DFT results

When VO (vanadium monoxide) in #63 is calculated with r²SCAN, the crystallographic density D_x is 5.74 g/cm³ and the crystal binding energy relative to isolated atoms is 5.97 eV per atom. Experimentally, VO (cubic, Fm-3m) has a cohesive energy of 6.1555 eV per atom (0 K). Experimentally, VO (rock-salt, Fm-3m) has a density of 5.758 g/cm³ (287 K).
We ran r²SCAN on AuMnGe in #216 and found that its V/N is 19.0 Å3/atom.
We ran r²SCAN on CdS₂O₇ (cadmium disulfate) in #2 and found that its crystallographic density D_x is 2.98 g/cm³, its energy relative to the most stable decomposition products is 6 meV atom⁻¹ and its crystal binding energy relative to isolated atoms is 4.10 eV per atom.
We ran anisotropic Eliashberg theory in r²SCAN on PtNb₂C in #194 and found that its anisotropic Eliashberg T_c (r2SCAN) is 7.4 K.